{"compound": "AsFe4P3Ra2", "space_group": "#38", "method": "PET-MAD-S 1.6 (machine-learned potential)", "atomic volume [Å^3/atom]": 19.5}
{"compound": "As4Ca3Cu2Mg2", "space_group": "#164", "method": "DFT-PBEsol", "frequency of the lowest Γ-point optical mode (negative values denote imaginary frequencies) [cm-1]": 64.99}
{"compound": "AlOSr3", "space_group": "#221", "method": "DFT-PBEsol", "formation enthalpy [eV atom⁻¹]": -1.18}
{"compound": "HK3O4Se", "space_group": "#215", "method": "revM06", "computed band gap Eg [eV]": 5.56}